AlGaHfMgO₆ in R3, rhombohedral by r2SCAN → energy of mixing from MgGa2HfO6 and MgAl2HfO6 in the R3 structure 4.924 meV/atom